First-principles data

Calculations on ordered Mo₂BSn₀.₅Ge₀.₅ [No. 187] with HSEsol yield a calculated band gap of 0.00 eV.
With r2SCAN meta-GGA, we obtain for Ti₂YN₃ [No. 139] (at 3 GPa) a lowest optical phonon at the zone centre (negative if imaginary) of 194.2 cm⁻¹.